Simulation summary

Calculations on chromium on the titanium sublattice at the γus configuration for (110) slip by 1/2[11̄0] in TiN (titanium nitride) (Fm3̄m, #225) with r²SCAN (remark: not checked against measurements) yield a segregation energy at the site closest to the fault plane (negative = bound) of -0.270 eV.
With r2SCAN-D4//PBE0-D3(BJ), we obtain for the gas-phase reaction SnH3(OEt) → SnH2 + EtOH (remark: not checked against measurements) a ΔH_298K for the reaction of 104.9 kJ/mol.
Calculations on the etch step (*O)2SiCl2 + HF(g) → (*O)SiCl2F + *OH (HF breaking the Si-O back bond; once the site has reacted with 1 HCl) on α-cristobalite SiO₂(101) surface with 4.9 single silanols/nm² (1.63 nm² cell) with transition-state theory on HSE06-D3(BJ)//r2SCAN+rVV10 with a ωB97M-V cluster correction (remark: r2SCAN+rVV10 missed its lab check on barriers) yield a log₁₀ of the barrier-crossing rate (s⁻¹ per free site) from the gas phase at 25 °C and 1 Torr of -16.7, a log₁₀ of the barrier-crossing rate (s⁻¹ per free site) from the gas phase at 250 °C and 1 Torr of -8.6, a log₁₀ of the barrier-crossing rate (s⁻¹ per free site) from the gas phase at 600 °C and 1 Torr of -4.2, a log10 of the rate constant in s⁻¹ for reaction from the adsorbed state at 25 °C of -16.1, a log10 of the rate constant in s⁻¹ for reaction from the adsorbed state at 250 °C of -4.0 and a log10 of the rate constant in s⁻¹ for reaction from the adsorbed state at 600 °C of 2.3.
Calculations on an O atom (of a hydroxyl; neighbours Zn at 1.97 Å (which has 4 O), In at 2.28 Å (6 O), In at 2.45 Å (6 O); H at 0.992 Å; 0.99 Å from the defect) at interstitial H (charge -1; as a hydroxyl; nearest metals In at 2.6 Å, Zn at 2.6 Å, In at 2.7 Å, In at 2.8 Å and Zn at 2.9 Å) in amorphous 10:1:1 indium-gallium-zinc oxide with HSE06 on r2SCAN geometries (remark: such values missed their lab check; a learned potential made the glass; it may ionize in a larger cell; metals trap two of the electrons, and in HSE06 such forms are almost never as stable as charge +1) yield a ¹⁷O quadrupole coupling C_Q (eQV_zz/h) of -4.71 MHz and an asymmetry ηQ of the quadrupole coupling tensor of 0.43.
Calculations on the reaction O-Ga(NMe2)2* + H2O → O-Ga(NMe2)(OH)* + HNMe2 (co-reactant's ligand exchange; following O-H* + Ga(NMe2)3 → O-Ga(NMe2)2* + HNMe2; the grafted Ga is bonded to one O and one OH of the surface) on amorphous InGaZnO₄ surface bearing 6.9 OH groups per nm² (1.16 nm² cell) with RPBE//r2SCAN+rVV10 (remark: r2SCAN+rVV10 missed its lab check on barriers; a higher saddle may lie on the way; a lower path may exist; one patch of a glass that a learned potential made) yield an activation energy with respect to the adsorbed reactant of 0.56 eV, a transition-state energy relative to the separated reactants of 0.35 eV and a reverse barrier height with respect to the products in their adsorbed state of 0.40 eV.
With PW6B95-D3(BJ)//ωB97X-D3(BJ), we obtain for the reactant complex of the gas-phase abstraction Ru(C2H5)Cp(CO)2 + CH3 → Ru(C2H4)Cp(CO)2 + CH4 (doublet) (remark: not checked against measurements) an enthalpy change from the free reactants at 298 K of -2.5 kJ/mol.
Calculations on the reaction TaBr5(g) + 7/3 [AlI3]2(g) + 7 H2(g) → Al3Ta(s) + 5/3 AlBr3(g) + 14 HI(g) with RPBE//rev-vdW-DF2 (remark: this method missed its lab check, putting depositions too far uphill) yield an electronic energy change of the reaction, ΔE of 11.59 eV, a ΔG at 200 °C with each gas at 1 bar of 7.26 eV, a ΔG at 300 °C with each gas at 1 bar of 6.46 eV and a ΔG at 400 °C with each gas at 1 bar of 5.69 eV.
Calculations on Be on Al's site next to a vacancy of Al in wurtzite AlN (P63mc) (net spin 1 μB at charge -1 and 0 μB at charge -2) with r²SCAN (remark: the spin is unsure; may be a broken-symmetry spin state; the pair isn't bound at some charges; such values missed their lab check) yield an energy released on relaxing charge state -1 from the equilibrium geometry of charge state -2 to its own of 0.51 eV, a Huang-Rhys parameter for charge state -1, from the relaxed geometry of charge state -2 of 6.9, a ħω_eff, charge state q = -1, along the -1/-2 configuration coordinate of 60 meV, an energy released on relaxing charge state -2 from the equilibrium geometry of charge state -1 to its own of 0.49 eV, a Huang-Rhys parameter for charge state -2, from the relaxed geometry of charge state -1 of 6.3 and a ħω_eff, charge state q = -2, along the -1/-2 configuration coordinate of 63 meV.
With LAK + Boltzmann transport with a constant mean free path, we obtain for MoPt2-type VNi₂ (r2SCAN structure, axes a < b < c) (remark: not checked against measurements) a three-axis average of the transverse orbital MR at a field-mean free path product of 100 T nm of 0.38 %, a three-axis average of the transverse orbital MR at a field-mean free path product of 1000 T nm of 16 %, a longitudinal orbital magnetoresistance Δρ/ρ at Bℓ = 100 T nm, averaged over three axes of 0.32 % and a longitudinal orbital magnetoresistance Δρ/ρ at Bℓ = 1000 T nm, averaged over three axes of 12 %.
With r²SCAN, we obtain for a Si dangling bond (backed by three O) with Sb in place of the Si near the interface of SiO2 on Si(001) (3.1 Å into the amorphous SiO2 from interface 1) (remark: one site in one model; shallow levels aren't counted) an equilibrium charge state for any Fermi level position in the Si gap of 0.00 e.
With r2SCAN-D4//ωB97X-D3(BJ), we obtain for the gas-phase dissociative ionization e⁻ + Al(OiPr)3 → Al(OiPr)2 + OiPr⁺ (rearranged) + 2 e⁻ (remark: not checked against measurements) a thermochemical threshold at 0 K of 10.41 eV.
With r2SCAN+rVV10, we obtain for a freestanding HfO₂ membrane with (110) faces and 8 cation layers, derived from the monoclinic P21/c polymorph (at -3% biaxial strain, bare) (remark: not checked against measurements) an average cation Bader charge in cation layer 1 from the surface (averaged over both surfaces) of 2.56 e, an average cation Bader charge in cation layer 2 from the surface (averaged over both surfaces) of 2.62 e, an average cation Bader charge in cation layer 3 from the surface (averaged over both surfaces) of 2.64 e and an average cation Bader charge in cation layer 4 from the surface (averaged over both surfaces) of 2.64 e.